CH2CH2CHC on Ru(0001) | rev-vdW-DF2 | shortest adsorbate-to-substrate C–Ru bond distance 2.00 Å | shortest adsorbate-to-substrate H–Ru bond distance 1.96 Å | d_max(C-C) within the adsorbate 1.54 Å | maximum C-H bond length within the adsorbate 1.16 Å